DFT results

Formula & Case & Method & Remark & Result \\
\hline
a-In–Ga–Zn–O with cation ratio In:Ga:Zn = 10:1:1 & O atom (neighbours Ga at 1.88 Å (which has 4 O), In at 2.10 Å (6 O), In at 2.25 Å (5 O), Zn at 2.44 Å (5 O); 3.33 Å from the defect) at an O vacancy (charge +2; the missing O was bonded to 3 In and 1 Ga; nearest metals Ga at 2.0 Å, In at 2.3 Å, In at 2.4 Å, In at 2.9 Å and In at 3.5 Å) & r2SCAN ΔSCF & not checked against measurements; a learned potential made the glass; includes a lasting rearrangement of the glass; without the cell's charged background, about 0.2 eV higher per unit of positive charge & O 1s core-level shift (CLS) from the mean O binding energy in the pristine film 0.28 eV \\
initially bare GaAs(110), after adsorbing 8.9 O per nm² & removal of one surface atom as GaO(g), 1.35 nm² cell & RPBE//r2SCAN+rVV10 & not checked against measurements; a rebuilt layer, which a real surface needn't reach; an upper bound & removal energy at the easiest site found, with any ligands taken from the surface 4.75 eV \\